## KTaO3 (R-3), (11-20) surface, 10.9 Å film
r2SCAN results
E_vac − E_VBM: 6.79 eV

## potassium lanthanum sulfide (11-20) (R-3m), 12.7 Å film
PBEsol results
E_vac − E_VBM: 4.43 eV